Within DFT-HSE06, a manganese–vacancy defect pair (Mn(Ga)–V(N)) in wurtzite gallium(III) nitride (charge +1, spin 2, about Cs symmetry, nucleus: Ga with 3 N at 1.93 to 1.95 Å, 3.26 Å from the atom with the most spin, mean of 2 alike) (remark: the isotropic part lacks core polarization) is found to have a Fermi contact term for ⁶⁹Ga of 14.0 MHz and a ⁶⁹Ga anisotropic hyperfine parameter b (A∥ = a + 2b) of 1.27 MHz.
Be on Ga's site next to Li on Ga's site in β-Ga2O3 (space group C2/m) (charge 0, spin 1/2, on the Ga site with 4 O at a mean 1.84 Å and the Ga site with 4 O at a mean 1.84 Å, about C1 symmetry, nucleus: Ga with 6 O at 1.94 to 2.08 Å, 1.96 Å from the atom with the most spin) was studied in DFT-HSE06 (remark: the isotropic part lacks core polarization), where its Fermi contact term for ⁶⁹Ga equals -59.8 MHz and its ⁶⁹Ga anisotropic hyperfine parameter b (A∥ = a + 2b) equals 0.51 MHz.